Calculations on a C atom (bonded to F and 2 C; one of 2 alike) of intact adsorbed hexafluorobutadiene on bare (111)-oriented aluminum surface (adsorbed at an areal density of 0.91/nm²) with r2SCAN+rVV10 (remark: at best metastable, as a reacted form is lower) yield a bond length C-F of 1.34 Å, a shortest bond length C-C of 1.34 Å, a longest bond length C-C of 1.50 Å and a height above the adsorbate-free surface's top heavy atom of 3.0 Å.